First-principles data

r²SCAN run on NaMgP in P4/nmm finished: volume = 21.3 Å³/atom
HSE06 run on Be4ZrN4 in C2/c, No. 15 finished: theoretical least direct gap = 3.39 eV
B3LYP run on SrCaZr2O6 in R-3, No. 148 finished: volume = 14.6 Å³/atom
r²SCAN+rVV10 run on SrLuGa3S7 in P31c finished: magnetic moment = 0.00 μB/atom
r²SCAN run on La2AlRhO6 (112) in P21/c, No. 14 finished: surface energy = 1.48 J/m2
HSE06 run on Ga3AlN4 in Pmn21, No. 31 finished: formation energy = -0.80 eV/atom
r²SCAN run on Sc2C (discandium carbide) in R-3m, No. 166 finished: volume = 17.7 Å³/atom
r²SCAN run on Ag2CrO2 in P-3m1, No. 164 finished: largest atomic moment = 2.30 μB, magnetisation = 0.49 T, size of the spin polarisation at Fermi level = 84 %, lead of parallel spins over the best other order = 5 meV per magnetic atom
r²SCAN run on HfZr2CN2 (130) in Immm, No. 71 finished: surface energy = 1.70 J/m2
r²SCAN+U run on LaCoO3 (lanthanum cobaltite) in P-1, No. 2 finished: shear modulus = 75 GPa, Young's modulus = 198 GPa [experiment: LaCoO3 (R-3c): Young's modulus = 83 GPa (ceramic)]
r²SCAN+rVV10 run on KNaMgSnSe4 in C2/c, No. 15 finished: bulk modulus = 22 GPa
r²SCAN run on SrSc8Mg23 in P4/mmm, No. 123 finished: formation energy = -0.01 eV/atom
r²SCAN run on Zr8N9 (0001) in P-3m1, No. 164 finished: work function = 5.57 eV
r²SCAN run on ScIn3O6 in R3, No. 146 finished: magnetic moment = 0.00 μB/atom
HSE06, as a correction to r²SCAN+rVV10 run on MgBeSiC2 in P3m1, (11-20) surface, against: water (remark: a learned potential puts a cut that couldn't be used 0.66 J/m² lower) finished: ionisation energy by HSE06 = 4.71 eV, electron affinity by HSE06 = 2.51 eV
r²SCAN run on TiReSi4 (110) in P4/mmm, No. 123 finished: surface energy = 1.82 J/m2
r²SCAN+rVV10 run on zinc-blende boron phosphide (111) in F-43m, No. 216 (remark: may be polar) finished: surface energy = 2.94 J/m2
r²SCAN+rVV10 run on Nb18Sb11HTe31 in Cm, No. 8, non-spin-polarized finished: volume = 23.6 Å³/atom
r²SCAN+rVV10 run on ZrBe2 in P6/mmm finished: formation energy = -0.18 eV/atom
r²SCAN run on Al7IrW12O48 in P1 (remark: the magnetic order is undecided) finished: largest atomic moment = 0.37 μB, magnetisation = 0.02 T, lead of parallel spins over the best other order = 0.0 meV per magnetic atom
r²SCAN run on TmRu2Si2 in I4/mmm (remark: 4f moments left out) finished: magnetic moment = 0.00 μB/atom
GGA-PBEsol run on C14 HfAl2 (10-11) in P63/mmc, No. 194 finished: surface energy = 1.87 J/m2
r²SCAN+rVV10 run on β-strontium orthosilicate finished: volume = 13.8 Å³/atom
r²SCAN run on Zr4Mn3Fe2Ni2Ru in Amm2, No. 38 finished: bulk modulus = 123 GPa
r²SCANh run on TlBi7Sc8(BO3)16 in R-3, No. 148 finished: formation energy = -2.62 eV/atom
r²SCAN run on NaSi5As2 in C2/m finished: theoretical band gap = 0.82 eV
r²SCAN run on HfHg in P21/m, No. 11 finished: volume = 22.3 Å³/atom
r²SCAN+rVV10 run on Ba3Ca2Bi3 in P63/mcm finished: shear modulus = 18 GPa, Young's modulus = 45 GPa
r²SCAN run on ScTa5O14 in C2, No. 5 finished: volume = 12.0 Å³/atom
r²SCAN run on RaTi4O3N3 in I4/mmm, No. 139 finished: largest atomic moment = 0.13 μB, magnetisation = 0.02 T, size of the spin polarisation at Fermi level = 1 %
HSE06 run on CaCu3O4 in Pm-3n, No. 223 finished: volume = 10.8 Å³/atom
r²SCAN run on Rb3Ti8O8N4 in R32, No. 155 finished: magnetic moment = 0.00 μB/atom